With AM05, we obtain for hexagonal close-packed lithium (+3.6% biaxial strain in the (11-20) plane, other dimensions held) a near-Fermi-level density of states (DOS, window half-width ≈ 0.2 eV) of 0.503 states/eV per atom and an average Fermi velocity of 7.908 10⁵ m/s. With HSE03, we obtain for PbGeO2 (P4/nmm, #129) (on the lattice of SnGeO2) a calculated min. direct gap of 2.134 eV. Calculations on CrMnF4 (Cmmm, #65) with GGA-PBEsol yield a density of 4.051 g/cm³, a mean NN distance of 2.024 angstrom, a unit-cell edge length a of 6.644 angstrom, a length of lattice vector b of 6.720 angstrom, a lattice constant c of 3.359 angstrom and a mean distance between the chromium site and the 6 closest atoms of 2.071 angstrom. Calculations on ZrNb5 (P2/m) with r²SCAN yield a near-Fermi-level density of states (DOS, window half-width ≈ 0.2 eV) of 1.406 states/eV per atom. With r²SCAN, we obtain for ZnNi2TiSr (Amm2, #38) (-2% biaxial strain in the (001) plane) a longest Sr bond length in the first coordination shell of 3.429 angstrom and a (001) out-of-plane strain of 2.123 %. Calculations on Al5GaAs6 (Cm, #8) with r²SCAN yield a density of 3.961 g/cm³, a mean NN distance of 2.456 angstrom, a unit-cell edge length a of 17.47 angstrom, a length of lattice vector b of 4.016 angstrom, a lattice constant c of 8.031 angstrom and a cell angle beta (conventional cell) of 103.3 °. Calculations on MgSiP2 (Pna21) with GGA-PBE (remark: doubtful) yield a CBM effective mass of 0.56 m₀. Calculations on SnGe5N8 (Pm, #6) (+1.2% biaxial strain in the (001) plane) with PET-OMat-S (machine-learned potential) yield an average volume per atom of 13.6 Å³ per atom.